We ran optB88-vdW//rev-vdW-DF2 on the reaction Ru(tmm)(CO)3* + O* → Ru(CH2C(CH)CH2)(CO)3* + OH* on Ru(0001) precovered with 10.1 O per nm² (1.59 nm² cell, tmm: trimethylenemethane) (remark: the same calculation in rev-vdW-DF2 missed its lab check on clean surfaces' barriers; the clean surface's cell may differ in width) and found that its ΔΔE_TS (covered − clean, each vs. gas phase) is 2.67 eV. When *MoF₂ → *MoF + *F on Mo(110) predosed with carbon to 10.7 atoms nm⁻² (1.12 nm² cell) is calculated with r2SCAN+rVV10//rev-vdW-DF2 (remark: the same calculation in rev-vdW-DF2 missed its lab check on clean surfaces' barriers; the layer has a lower arrangement that the search missed; the surface itself rearranges; the layer rearranges into a higher form than its reference, and a lower one may exist; may include a further rebuilding of the surface; the saddle is mainly another motion than the bond's breaking), the ΔΔE_TS (covered − clean, each vs. gas phase) is -2.64 eV. We ran r2SCAN+rVV10//rev-vdW-DF2 on the reaction H2* + Cl* → HCl* + H* on Ir(111) precovered with 5.8 I per nm² (1.03 nm² cell) (remark: the same calculation in rev-vdW-DF2 missed its lab check on clean surfaces' barriers; it binds differently on the clean surface; the clean surface's value is doubtful) and found that its ΔΔE_TS (covered − clean, each vs. gas phase) is 0.40 eV. When the reaction Rh(acac)3* + H* → Rh(acac)2* + Hacac* on Rh(111) precovered with 7.6 H per nm² (1.57 nm² cell, Hacac: acetylacetone (enol), acac: acetylacetonate) is calculated with optB88-vdW//rev-vdW-DF2 (remark: the same calculation in rev-vdW-DF2 missed its lab check on clean surfaces' barriers; the barrier may be too high, as the path starts above the reactants' lowest state; DFT didn't follow the whole path; the clean surface's cell may differ in width; the clean surface's value is doubtful), the ΔΔE_TS (covered − clean, each vs. gas phase) is 0.53 eV. When the reaction SiH3Cl* → SiH3* + Cl* on Si-terminated tetragonal MoSi2(112) precovered with 12.1 O per nm² (1.24 nm² cell) is calculated with optB88-vdW//rev-vdW-DF2 (remark: the same calculation in rev-vdW-DF2 missed its lab check on clean surfaces' barriers; the layer has a lower arrangement that the search missed; the surface itself rearranges; may include a further rebuilding of the surface; it binds differently on the clean surface), the ΔΔE_TS (covered − clean, each vs. gas phase) is 0.57 eV.